{"formula": "ZrNBr", "sg": "Pmmn", "case": "-1.6% biaxial strain in the (001) plane", "xc": "r2SCAN+D3(BJ)", "m_e* [m0]": 0.54}
{"formula": "TiMoCo3Al3", "sg": "R-3m", "xc": "DFT (r2SCAN)", "atomic volume [Å³/atom]": 13.5}
{"formula": "Hf3TiO8", "sg": "Cmmm", "xc": "DFT-PBE", "atomic volume [Å³/atom]": 10.6}
{"formula": "RuSi2", "sg": "Fm-3m", "case": "on the lattice of CoSi2", "xc": "PW91", "density of states at the Fermi energy [states/eV per atom]": 0.703}